Computed values

## α-cristobalite SiO2(101) with 4.9 single silanols per nm², band of the O-H stretch of hydrogen-bonded OH bonded to Al and Si (one mode per cell) at the reacting site after the step Al-O-H* + HfCl4 → Al-O-HfCl3* + HCl (earlier: AlMe3 monomer binds at O-H and loses Me as CH4, then H2O replaces the grafted group's Me with OH, releasing CH4 (twice)), 1.6 nm² cell
r²SCAN+rVV10 results
remark: such values missed their lab check in r2SCAN+rVV10; the product may have lower forms
ν̃_harm: 3128 cm-1
harmonic vibrational frequency upon H-to-D isotopic substitution: 2283 cm-1

## amorphous Ga-Zn oxide (Ga:Zn = 1:5), Zn atom (bonded to 4 O at 1.93 to 2.03 Å) (the higher in coupling of 2 such), defect-free, quenched sample 3
HSE06 on r²SCAN geometries results
remark: such values missed their lab check; a learned potential made the glass
⁶⁷Zn C_Q: 21.5 MHz

## amorphous SiBCN with 8 at.% H (Si$_{28}$B$_{24}$N$_{54}$C$_8$H$_{10}$ model), reaction Si-N + CH3OH → Si-OCH3 + H-N of one molecule with one Si-N bond, at one 1.78 Å bond picked as typical, with the attacked Si bonded to 4 N, and the leaving N to 3 Si at angles of 111° and 122° to the bond
r²SCAN+rVV10 results
remark: this method missed its lab check on reaction energies; the glass is a bond-switching model; this glass's gap and easiest reactions may be those of defects
energy of reaction from the separated gas molecule and glass, negative when energetically favored: 0.44 eV

## polar Pca2₁ HfO$_2$ with cation-site fractions of 6.25% Ba and 6.25% W, stress-free, one quasi-random Hf28Ba2W2O64 cell, single domain, axis 1 the long one and 3 along the polarization as counted from fluorite
r²SCAN+rVV10 results
remark: not checked against measurements
piezoelectric stress constant e33: -1.89 C/m²
piezoelectric stress constant e31: -2.69 C/m²
piezoelectric stress constant e32: -1.62 C/m²
piezoelectric stress constant e15: -0.31 C/m²
piezoelectric stress constant e24: 0.63 C/m²

## polar orthorhombic (Pca21) HfO2 with Si on 6.25% of the cation sites and Sn on 6.25% of the cation sites, stress-free, one quasi-random Hf28Si2Sn2O64 cell, uniform polarization reversal with oxygen crossing the cation planes, through Pbcm
r²SCAN+rVV10 results
remark: not checked against measurements; the polar phase is strongly distorted
polarisation switching barrier: 176.7 meV per formula unit
reaction energy of polarization switching, E$_{final}$ − E$_{initial}$, without dopant rearrangement: 3.9 meV per formula unit
half of the polarisation reversal 2P_s along the c-axis: 88.4 μC/cm2

## aqueous cleavage of the Si-N bond of Si(NH$_2$)F$_2$-N(SiH$_3$)$_2$ (a cluster model of silicon nitride) by the HO$_2$⁻ anion with its O-O bond intact, 3 further explicit waters, etchant at 1 mol/L, associative path
ωB97M-V/C-PCM//B3LYP-D4 results
remark: this method missed its lab check
reactant-complex free energy at 25 °C, referenced to the free reactants: 27.7 kJ/mol
free-energy difference at 25 °C (first intermediate, an adduct, minus separated reactants): -39.4 kJ/mol
Gibbs energy ΔG at 25 °C of transition state 2 (2 hydrogen transfers) referenced to infinitely separated reactants: -2.7 kJ/mol
G$_{rel}$ of intermediate 2 (adduct, 25 °C, reference: reactants at infinite separation): -9.3 kJ/mol
ΔG(INT3, adduct) vs. separated reactants at 25 °C: -4.0 kJ/mol
ΔG(INT4) vs. separated reactants (adduct, 25 °C): -61.1 kJ/mol

## amorphous InGaZnO_x (In/Ga/Zn molar ratio 1/2/1), O atom (neighbours Ga at 1.86 Å (which has 4 O), Ga at 1.88 Å (4 O), Zn at 1.90 Å (3 O); 2.85 Å from the defect) at an O vacancy (charge +2; the missing O was bonded to 1 In, 1 Ga and 2 Zn; nearest metals Ga at 2.5 Å, In at 2.6 Å, Zn at 2.6 Å, Zn at 3.4 Å and Ga at 3.5 Å), 1 eV broadening, energy scale calibrated to ZnO's measured peak
LAK with a full core hole on r²SCAN geometries results
remark: not checked against measurements; a learned potential made the glass
O K-edge XAS peak cross-section (1st of 3 peaks): 1.07 Mb
maximum cross-section σ$_{max}$ of O K-edge absorption peak 2 of 3: 0.76 Mb
O K-edge XANES peak cross-section (peak 3 of 3): 0.86 Mb

## reaction Ru(Me-amd)2(CO)2* → Ru(CH3NC(CH3)NCH2)(Me-amd)(CO)2* + H* on Ru(10-15) precovered with 5.9 CO per nm², 1.69 nm² cell, Me-amd: N,N'-dimethylacetamidinate
rev-vdW-DF2 results
remark: this method missed its lab check on clean surfaces' barriers; it binds differently on the clean surface
transition-state destabilisation relative to the clean surface, both energies referenced to the gas (positive = less stable): 0.57 eV

## gas-phase dissociative ionization e⁻ + CuCl(py) → Cu(py)⁺ + Cl + 2 e⁻, py: pyridine
CCSD(T)//ωB97X-D3(BJ) results
remark: not checked against measurements
thermochemical threshold at 0 K: 10.50 eV

## C on O's site near the interface of amorphous SiO2 on amorphous InGaZnO4, 2.5 Å into the amorphous InGaZnO4 from interface 2
HISS results
remark: one site in one model; one charge is only metastable; the glass itself may hold the carrier; includes a wider rearrangement of the stack; an unsure charge correction; its depth differs with its charge; the same calculation in HSE06 missed its lab check
thermodynamic transition level ε(+4/+3) relative to the valence band maximum of amorphous InGaZnO$_4$: 4.19 eV

## clean niobium (110) surface, ordered monolayer of the thiol C10H5F17S (R-SH → RS* + ½ H2, R = 1H,1H,2H,2H-perfluorodecyl), 2.61 molecules per nm², 1 per cell
rev-vdW-DF2 results
count of tail torsion angles in the gauche state: 1 per cell
average number of bonds to the surface: 4 per molecule
average S–Nb bond length (molecule–surface): 2.60 Å

## wurtzite GaN [P6$_3$mc], complex of a Li-for-Ga substitution and a Mn-for-Ga substitution, charge 0, spin 1, about Cs symmetry, nucleus: Ga with 4 N at 1.87 to 2.04 Å, 3.21 Å from the atom with the most spin, mean of 2 alike
PBEsol on HSE06 geometries results
⁶⁹Ga quadrupole coupling constant: -27.4 MHz
spin-up minus spin-down electron count in the atom's Voronoi cell: 0.009 electrons

## Si-I, complex of substitutional Pt and Li at an interstitial site, charge -1, spin 1, about Cs symmetry, nucleus: Pt with 4 Si at 2.32 to 2.35 Å and 1 Li at 2.45 Å, part of the defect and with the most spin
r²SCAN on HSE06 geometries results
remark: transition-metal guests' couplings missed their lab check; the ground state is unsure; sensitive to the k-mesh; rough, as it's sensitive to the k-mesh; the orbital term is left out, and may be large; in a test radical the isotropic part was over 25% off the all-electron value
axial component (A$_∥$ − A$_{iso}$)/2 of the ¹⁹⁵Pt hyperfine tensor: -108 MHz

## gaseous PtBr(CO)2, name: bromodicarbonylplatinum
G0W0@ωB97X-D3(BJ)//ωB97X-D3(BJ) results
remark: not checked against measurements
ionization energy of occupied level 1, counted from the highest, degenerate levels grouped: 8.5 eV
ionization energy of occupied level 2, counted from the highest, degenerate levels grouped: 9.6 eV
ionization energy of occupied level 3, counted from the highest, degenerate levels grouped: 10.1 eV
ionization energy of occupied level 4, counted from the highest, degenerate levels grouped: 10.4 eV
ionization energy of occupied level 5, counted from the highest, degenerate levels grouped: 10.6 eV
ionization energy of occupied level 6, counted from the highest, degenerate levels grouped: 10.9 eV

## fcc Ni, complex of substitutional Zn and a Ni vacancy, in the lowest form on its migration path
DFT (PBEsol) results
remark: the same calculation in RPBE missed its lab check
lowest eigenvalue of the elastic dipole tensor (positive for lattice expansion): -3.3 eV
middle principal value of the elastic dipole tensor P$_{ij}$ (positive = expands the crystal): -2.5 eV
highest principal component of the elastic dipole tensor, P$_{max}$ (positive for expansion of the host): -1.9 eV

## the reaction N2O* → N2* + O* on Ir(111) precovered with 1.9 hfac per nm², 1.61 nm² cell, hfac: hexafluoroacetylacetonate
harmonic transition-state theory on optB88-vdW//rev-vdW-DF2 results
remark: the same calculation in rev-vdW-DF2 missed its lab check on clean surfaces' barriers
log10 of the forward rate coefficient in s⁻¹ at 200 °C: 13.0
log10 of the forward rate coefficient in s⁻¹ at 300 °C: 13.1
log10 of the forward rate coefficient in s⁻¹ at 400 °C: 13.1
log10 of the reverse reaction rate per site in s⁻¹ at unit coverages and 300 °C: -6.6
log10 of the reactive sticking coefficient at 300 °C, neglecting site blocking by the layer: -0.1